Simulation summary

[RPBE ΔSCF on r2SCAN+rVV10 geometries] bare NiAl(110), surface Ni atom (bonded to 6 Al and 4 Ni, and to Br of the adsorbate; 0.2 Å below the adsorbate-free surface's top heavy atom; one of 2 alike) beside adsorbed atomic Br, coverage 1.08 per nm² (remark: its lab check passed, but had no case like this): Ni 2p3/2 binding energy (referenced to the Fermi level, calibrated to one measured line) = 852.49 eV, Ni 2p3/2 chemical shift referenced to the substrate's own Ni 2p3/2 line = -0.38 eV
[RPBE ΔSCF on r2SCAN+rVV10 geometries] NiSi(010) (clean surface, Pnma indexing, b = shortest axis), surface Ni atom (bonded to 4 Si, and to C and Ga of the adsorbate; 0.4 Å above the adsorbate-free surface's top heavy atom) beside intact adsorbed GaEt3, surface coverage 0.89 nm⁻² (remark: its lab check passed, but had no case like this; the thin slab distorts; the surface is metastable, as it has a lower form; partly dissociated, with a bond stretched by over 18%; its calibration, in a metal, may not carry over; at best metastable, as a reacted form is lower): Ni 2p3/2 binding energy (referenced to the Fermi level, calibrated to one measured line) = 853.16 eV